DFT results

Task: estimate the GGA-PBE result for the (11-20) face of SeTeZn₂ (P3m1, No. 156) (4.2 Å thick).
Answer: calculated band-gap energy 2.65 eV
As measured, bulk ZnSe0.5Te0.5 (alloy, F-43m) has a band gap of 2.3 eV.